{"compound": "Mg2ScTi3S8", "space_group": "R-3m", "system": "Se substituting for S (next to 1 Mg and 3 Ti), 1 in 16", "method": "GGA-PBEsol", "energy of substitution [eV]": 0.5}
{"compound": "ε-indium monoselenide", "space_group": "P6̄m2", "system": "Ir substitutional on In (site 2 of 2), 1 in 16", "method": "vdW-DF3-opt2", "remark": "doubtful", "energy of substitution [eV]": 2.5}
{"compound": "Ba₆Mg₂In", "space_group": "Fmmm", "system": "(100) surface plane, 12.1 Å film", "method": "HSE", "remark": "doubtful: it includes the strain energy of another functional's geometry", "specific surface energy [J m⁻²]": 0.4}
{"compound": "Ba₂WInO₆", "space_group": "Fm3̄m", "system": "Cs substitutional on Ba, 1 in 8", "method": "r²SCAN", "length of lattice vector a [angstrom]": 8.269, "average distance from the dopant site to its 12 nearest neighbors [angstrom]": 3.015, "per-atom volume change ΔV/V_0 [%]": 0.241}
{"compound": "YScPt₂Ag₂", "space_group": "Pm", "method": "PET-MAD-S 1.6 (machine-learned potential)", "atomic volume [A^3/atom]": 19}
{"compound": "CsLiCdO₂", "space_group": "P1̄", "method": "HSEsol", "theoretical lowest direct band-gap energy E_dir [eV]": 2.919}
{"compound": "ilmenite magnesium titanate", "system": "Si substitutional on Mg, 1 in 8", "method": "HSE", "energy of substitution [eV]": 3.5}
{"compound": "Ti₄Si₃Ge", "space_group": "P2/m", "method": "SCAN", "remark": "doubtful: it includes the strain energy of another functional's geometry", "E_form [eV atom⁻¹]": -0.5}
{"compound": "Mg₃RhZn₈", "space_group": "R3m", "method": "PET-MAD-S 1.6 (machine-learned potential)", "elastic constant C44 [GPa]": 46.48, "VRH Poisson's ratio": 0.257}
{"compound": "Sc₄HfAl₂", "space_group": "R3̄m", "system": "(101̄1) surface plane, 8.2 Å film", "method": "r2SCAN+SOC", "remark": "doubtful: it includes the strain energy of another functional's geometry", "specific surface energy [J m⁻²]": 1.6}
{"compound": "Y₂IrGa₃", "space_group": "P6₃/mmc", "system": "(101̄0) surface plane, 4.7 Å film", "method": "GGA-PBEsol", "workfunction [eV]": 3.0}
{"compound": "Hf₂V₃Fe", "space_group": "R3̄m", "system": "Zr substitutional on Hf, 1 in 8", "method": "optB88-vdW", "density of states within about 0.4 eV of the Fermi energy [states/eV per atom]": 1.045}
{"compound": "ScCuOS", "space_group": "R-3m", "system": "(11-20) surface, 3.6 Å film", "method": "HISS", "theoretical lowest direct band-gap energy E_dir [eV]": 2.956}
{"compound": "VNbO4", "space_group": "P2/c", "system": "S substituting for O (next to 2 Nb and 1 V), 1 in 16", "method": "r2SCAN+rVV10", "net spin magnetization integrated over the cell [Bohr magnetons]": 8, "maximum local spin moment [Bohr magnetons]": 1.688}
{"compound": "Ta₂CuAl₅", "space_group": "P4/mmm", "method": "HSE", "density of states within about 0.4 eV of the Fermi energy [states/eV per atom]": 0.368}
{"compound": "Hf₂Fe₃Sn", "space_group": "P6₃/mmc", "method": "HSE", "theoretical energy band gap [eV]": 0.0}
{"compound": "Sc₅SiSe₄", "space_group": "I4/m", "method": "PET-OMAD-S (machine-learned potential)", "E_form [eV atom⁻¹]": -1.6}
{"compound": "cobalt(III) chloride (CoCl₃)", "system": "neutral Cl-site vacancy in a sheet, 32-atom cell", "method": "r²SCAN", "remark": "doubtful", "CBM depth below vacuum [eV]": 6.8}
{"compound": "Sr₃CaIrO₆", "space_group": "R3̄c", "system": "F substitutional on O, 1 in 24", "method": "SevenNet-0 (machine-learned potential)", "energy of substitution [eV]": -1.1}
{"compound": "Sc₂SbS", "space_group": "R3m", "system": "(112̄0) surface plane, 5.6 Å film", "method": "mBEEF", "theoretical energy band gap [eV]": 0.0}
{"compound": "Cd4Hg3S6Se", "space_group": "R3m", "system": "neutral Cd vacancy (site 2 of 4), 42-atom cell, from the pure elements", "method": "HSE", "remark": "doubtful: it includes the strain energy of another functional's geometry", "E_f [eV]": 5.1}
{"compound": "ScTa2Ru", "space_group": "Immm", "system": "(010) surface, 6.7 Å film", "method": "PET-OMat-S (machine-learned potential)", "specific surface energy [J m⁻²]": 2.1}
{"compound": "Ti₂Pt₃Zn₂", "space_group": "R3̄m", "method": "r²SCAN", "length of lattice vector a [angstrom]": 4.419, "c-axis length [angstrom]": 20.00}
{"compound": "Ca₂Pd₃Sb₂", "space_group": "C2/m", "system": "(100) surface plane, 5.0 Å film", "method": "r2SCAN+SOC", "workfunction [eV]": 3.7}